Calculated properties

formula  space group  functional  remark  result
Fd-3m ZnAl2S4(111) on P-3m1 HfS2(0001)  -  r2SCAN+rVV10 with HSE06 band edges  -  Ev(ZnAl2S4) - Ev(HfS2) 0.936 eV; Ec(ZnAl2S4) - Ec(HfS2) 2.50 eV
cubic BeSe(110)/orthorhombic BaTiO3(100), fit 2  -  r2SCAN+rVV10 with HSE06 band edges  -  Ev(BeSe) - Ev(BaTiO3) 2.06 eV; Ec(BeSe) - Ec(BaTiO3) 1.88 eV
Ba2CaP2  P21/c  HSE06  -  smallest vertical energy difference, up to 5 eV, between the electron band and the next band near the conduction band edge in HSE06 0.15 eV
cubic SrTe(100)/cubic GaAs(110)  -  r2SCAN+rVV10 with HSE06 band edges  -  Ev(SrTe) - Ev(GaAs) -0.183 eV; Ec(SrTe) - Ec(GaAs) 0.709 eV
F-43m YNiSb(110) on Pnma YF3(010)  -  r2SCAN+rVV10 with HSE06 band edges  -  Ev(YNiSb) - Ev(YF3) 7.88 eV; Ec(YNiSb) - Ec(YF3) -2.03 eV
trigonal Ti3O(0001)/cubic GaSb(111)A interface  -  r2SCAN+rVV10 with HSE06 band edges  this method failed a lab check: a barrier's change between two metals on one substrate  n-type barrier height 0.370 eV; p-type barrier height 0.244 eV
trigonal PtSe2(0001)/rhombohedral Al2O3(0001) junction  -  r2SCAN+rVV10  this method failed a lab check: work of separation  work of separation 0.470 J m-2
Fm-3m Cu(111) on P63/mmc Ti2InN(0001)  -  r2SCAN+rVV10  -  work of separation 4.28 J m-2; closest atomic contact across the interface 2.41 Å; contact potential Vc 0.0147 eV
cubic CdSe(110)/post-perovskite CaPtO3(110) junction  -  r2SCAN+rVV10  -  work of separation 1.08 J m-2; closest atomic contact across the interface 2.12 Å; interface dipole -0.506 eV
D88 Ti5Si3(10-11)/tetragonal Ca3BN3(100) junction  -  r2SCAN+rVV10  -  closest atomic contact across the interface 1.86 Å; interface dipole 2.68 eV
cubic HfC(100)/orthorhombic ScAlN2(110) [wurtzite (10-10)] junction, fit 2  -  r2SCAN+rVV10  -  closest atomic contact across the interface 2.17 Å; interface dipole 0.844 eV
orthorhombic BiTi8O7(010)/hexagonal Ru(10-10) junction  -  r2SCAN+rVV10  -  work of separation 3.59 J m-2; closest atomic contact across the interface 2.27 Å; contact potential Vc -1.64 eV
cubic SrO(100)/tetragonal BaO2(001) junction  -  r2SCAN+rVV10  -  work of separation 1.16 J m-2; closest atomic contact across the interface 2.37 Å; interface dipole -0.657 eV
bcc Li(110)/pyrochlore La2Zr2O7(110) interface  -  r2SCAN+rVV10 with HSE06 band edges  this method failed a lab check: a barrier's change between two metals on one substrate  n-type barrier height 0.976 eV; p-type barrier height 4.57 eV
hexagonal Ti2AlC(0001)/trirutile MgTa2O6(101) junction  -  r2SCAN+rVV10  this method failed a lab check: work of separation  work of separation 2.44 J m-2
fergusonite LuNbO4  C2/c  r2SCAN  -  volume 11.9 A^3/atom